Computed values

At the LDA level, ZnPb₃Se₄ (P4̄3m) shows an E_form of -0.27 eV/atom.
According to HSE06, BiScO₄ (Cmmm) (under 6 GPa) has a cell length a of 6.634 angstrom, a b of 6.871 angstrom, a lattice parameter c of 3.243 angstrom, a density of 7.142 g/cc, an average nearest-neighbor distance of 2.056 angstrom and a shortest O–X distance (X in the first shell) of 2.021 angstrom.